orthorhombic Co₂NiPtSi₄ (Pmm2, no. 25), periodic 1/1 multilayer / GGA-PBEsol / avg. distance from Pt to its 6 NNs 2.447 Å